Simulation summary

β-Si3N4(0001) with 6.0 OH and 6.0 NH per nm², HfCl4 adsorbed on a full inhibitor layer of bis(dimethylamino)dimethylsilane (bound by SiMe2(NMe2)2 + H* → SiC4H12N* + C2H7N; 2.0 per nm²), 1.50 nm² cell by transition-state theory on rev-vdW-DF2//r²SCAN+rVV10 (remark: not checked against measurements; the slab has a lower form; with estimated vibrations) -> Arrhenius parameter E$_{a}$ of molecular desorption at 250 °C 0.66 eV, base-10 logarithm of the rate constant for desorption of the intact molecule in s⁻¹ at 150 °C 10.2, base-10 logarithm of the rate constant for desorption of the intact molecule in s⁻¹ at 250 °C 11.7, base-10 logarithm of the rate constant for desorption of the intact molecule in s⁻¹ at 350 °C 12.7
clean Mo(110), MoO2Cl2 adsorbed on a full inhibitor layer of (dimethylamino)trimethylsilane (bound by SiMe3(NMe2) → SiC5H14N* + ½ H2; 2.0 per nm²), 1.54 nm² supercell by transition-state theory on optB88-vdW//r²SCAN+rVV10 (remark: not checked against measurements; with estimated vibrations) -> Arrhenius parameter E$_{a}$ of molecular desorption at 400 °C 1.61 eV, base-10 logarithm of the rate constant for desorption of the intact molecule in s⁻¹ at 250 °C 2.6, base-10 logarithm of the rate constant for desorption of the intact molecule in s⁻¹ at 400 °C 6.1, base-10 logarithm of the rate constant for desorption of the intact molecule in s⁻¹ at 550 °C 8.3
clean Ru(0001), RuO4 adsorbed on a full inhibitor layer of acetic acid (bound by AcOH → C2H3O2* + ½ H2; 7.6 per nm²), 1.57 nm² supercell by transition-state theory on rev-vdW-DF2//r²SCAN+rVV10 (remark: not checked against measurements; each molecule is taken to wait as the bound ion; the adsorbed precursor is ionized, so this holds only at about one per cell; with estimated vibrations) -> Arrhenius parameter E$_{a}$ of molecular desorption at 250 °C 0.93 eV, base-10 logarithm of the rate constant for desorption of the intact molecule in s⁻¹ at 150 °C 4.3, base-10 logarithm of the rate constant for desorption of the intact molecule in s⁻¹ at 250 °C 6.5, base-10 logarithm of the rate constant for desorption of the intact molecule in s⁻¹ at 350 °C 7.9
clean W(110), HfCl4 adsorbed on a full inhibitor layer of 3-hexyne (bound by hexyne → C6H9* + ½ H2; 3.4 per nm²), less one molecule per cell,, 1.48 nm² supercell by transition-state theory on rev-vdW-DF2//r²SCAN+rVV10 (remark: not checked against measurements; with estimated vibrations) -> Arrhenius parameter E$_{a}$ of molecular desorption at 250 °C 0.41 eV, base-10 logarithm of the rate constant for desorption of the intact molecule in s⁻¹ at 150 °C 11.5, base-10 logarithm of the rate constant for desorption of the intact molecule in s⁻¹ at 250 °C 12.5
methylated amorphous SiO$_{2}$ with 2.8 Si-CH$_{3}$/nm² and 1.4 OH/nm² (model of SiOCH), RuO4 adsorbed on a full inhibitor layer of (dimethylamino)trimethylsilane (bound by SiMe3(NMe2) + H* → SiC3H9* + C2H7N; 0.7 per nm²), 1.45 nm² supercell by transition-state theory on r²SCAN+rVV10 (remark: not checked against measurements; one patch of a glass that a learned potential made; the slab may have a lower form; with estimated vibrations) -> Arrhenius parameter E$_{a}$ of molecular desorption at 250 °C 0.49 eV, log10 A (s⁻¹), molecular desorption, 250 °C 15.4, base-10 logarithm of the rate constant for desorption of the intact molecule in s⁻¹ at 150 °C 9.6, base-10 logarithm of the rate constant for desorption of the intact molecule in s⁻¹ at 250 °C 10.7, base-10 logarithm of the rate constant for desorption of the intact molecule in s⁻¹ at 350 °C 11.5
clean TiSi$_{2}$(001) with the C54 structure, tetrakis(dimethylamido)hafnium adsorbed, 1.57 nm² supercell by transition-state theory on optB88-vdW//r²SCAN+rVV10 (remark: not checked against measurements; the slab has a lower form) -> Arrhenius parameter E$_{a}$ of molecular desorption at 250 °C 3.23 eV, base-10 logarithm of the rate constant for desorption of the intact molecule in s⁻¹ at 150 °C -14.8, base-10 logarithm of the rate constant for desorption of the intact molecule in s⁻¹ at 250 °C -7.4, base-10 logarithm of the rate constant for desorption of the intact molecule in s⁻¹ at 350 °C -2.4, base-10 logarithm of the rate constant for desorption of the intact molecule in s⁻¹ at 450 °C 1.2
amorphous HfO$_{2}$ film surface with an areal OH density of 6.7/nm², (cyclopentadienyl)tris(dimethylamido)hafnium adsorbed on a full inhibitor layer of ethanethiol (bound by EtSH + OH* → C2H5S* + H2O; 3.3 per nm²), less one molecule per cell,, 1.19 nm² supercell by transition-state theory on optB88-vdW//r²SCAN+rVV10 (remark: not checked against measurements; one patch of a glass that a learned potential made; with estimated vibrations) -> Arrhenius parameter E$_{a}$ of molecular desorption at 250 °C 1.39 eV, base-10 logarithm of the rate constant for desorption of the intact molecule in s⁻¹ at 150 °C 2.6, base-10 logarithm of the rate constant for desorption of the intact molecule in s⁻¹ at 250 °C 5.7, base-10 logarithm of the rate constant for desorption of the intact molecule in s⁻¹ at 350 °C 7.9
clean TiN(100) surface, 1-hexyne adsorbed, 1.16 nm² supercell by transition-state theory on r²SCAN+rVV10 (remark: not checked against measurements) -> Arrhenius parameter E$_{a}$ of molecular desorption at 250 °C 1.14 eV, log10 A (s⁻¹), molecular desorption, 250 °C 19.0, base-10 logarithm of the rate constant for desorption of the intact molecule in s⁻¹ at 150 °C 5.3, base-10 logarithm of the rate constant for desorption of the intact molecule in s⁻¹ at 250 °C 7.9, base-10 logarithm of the rate constant for desorption of the intact molecule in s⁻¹ at 350 °C 9.7, base-10 logarithm of the rate constant for desorption of the intact molecule in s⁻¹ at 450 °C 10.9